{"formula": "*SiF₂ → *SiF + *F on Mo₅Si₃(110) (Si-terminated)", "xc": "harmonic transition-state theory on RPBE//rev-vdW-DF2", "log10(k_f/s⁻¹) at 200 °C": 1.2, "log10(k_f/s⁻¹) at 300 °C": 3.1, "log10(k_f/s⁻¹) at 400 °C": 4.5, "300 °C reverse rate constant per site at unit coverages, log10(k/s⁻¹)": 7.4, "log10 of the probability of reaction per surface impingement from the gas at 300 °C": 0.0}
{"formula": "reaction SiCl₂CH₃* → CH₃* + SiCl₂* on Ru/Si-terminated CsCl-type RuSi(110)", "xc": "harmonic transition-state theory on RPBE//rev-vdW-DF2", "log10(k_f/s⁻¹) at 200 °C": -0.5, "log10(k_f/s⁻¹) at 300 °C": 1.8, "log10(k_f/s⁻¹) at 400 °C": 3.3, "300 °C reverse rate constant per site at unit coverages, log10(k/s⁻¹)": 7.4}
{"formula": "reaction CH₃NH* → CH₃* + NH* on Ni-terminated δ-Ni₂Si(100) (axes b < a < c)", "xc": "harmonic transition-state theory on r²SCAN+rVV10//rev-vdW-DF2", "remark": "the same calculation in rev-vdW-DF2 missed its lab check on barriers", "log10(k_f/s⁻¹) at 200 °C": -3.7, "log10(k_f/s⁻¹) at 300 °C": -0.7, "log10(k_f/s⁻¹) at 400 °C": 1.5, "300 °C reverse rate constant per site at unit coverages, log10(k/s⁻¹)": 0.4}
{"formula": "*Ta(CH₃) → *Ta(CH₂) + *H on Al₃Ta(110) (Al-terminated)", "xc": "harmonic transition-state theory on RPBE//rev-vdW-DF2", "remark": "the barrier may be too low, as DFT didn't follow the whole path", "log10(k_f/s⁻¹) at 200 °C": 4.8, "log10(k_f/s⁻¹) at 300 °C": 6.1, "log10(k_f/s⁻¹) at 400 °C": 7.0, "300 °C reverse rate constant per site at unit coverages, log10(k/s⁻¹)": 9.8}
{"formula": "surface reaction CH₃CH(CH₃)CH₃_ads → CH₃C(CH₃)CH₃_ads + H_ads on HfN(100), Hf/N termination", "xc": "harmonic transition-state theory on RPBE//rev-vdW-DF2", "remark": "the program warned about an electronic state; the reactant is unbound in this method, so this means little", "log10(k_f/s⁻¹) at 200 °C": -4.3, "log10(k_f/s⁻¹) at 300 °C": -1.4, "log10(k_f/s⁻¹) at 400 °C": 0.6}
{"formula": "reaction (Cp)* → CHCHCHCHCH* on Ni/Si-terminated NiSi(111)", "xc": "harmonic transition-state theory on optB88-vdW//rev-vdW-DF2", "remark": "the same calculation in rev-vdW-DF2 missed its lab check on barriers", "log10(k_f/s⁻¹) at 200 °C": -3.7, "log10(k_f/s⁻¹) at 300 °C": -0.7, "log10(k_f/s⁻¹) at 400 °C": 1.4, "log10 of the reverse rate coefficient in s⁻¹ at 300 °C": 2.3}
{"formula": "splitting of Mo(PF₂)₂(PF₃)* into co-products Mo(PF₂)(PF₃)* and PF₂* on the (110) face of molybdenum", "xc": "harmonic transition-state theory on optB88-vdW//rev-vdW-DF2", "remark": "the same calculation in rev-vdW-DF2 missed its lab check on barriers; a ligand is bound by another atom than usual; further bonds break past the saddle", "log10(k_f/s⁻¹) at 200 °C": 6.1, "log10(k_f/s⁻¹) at 300 °C": 7.3, "log10(k_f/s⁻¹) at 400 °C": 8.1}
{"formula": "dissociation of adsorbed NH into adsorbed H and N on NH-covered Ru(0001) (precoverage 9.8 nm⁻²)", "case": "surface cell area 1.02 nm²", "xc": "harmonic transition-state theory on optB88-vdW//rev-vdW-DF2", "remark": "the same calculation in rev-vdW-DF2 missed its lab check on clean surfaces' barriers; the layer rearranges into a higher form than its reference, and a lower one may exist", "log10(k_f/s⁻¹) at 200 °C": 2.2, "log10(k_f/s⁻¹) at 300 °C": 4.2, "log10(k_f/s⁻¹) at 400 °C": 5.6, "300 °C reverse rate constant per site at unit coverages, log10(k/s⁻¹)": 6.7}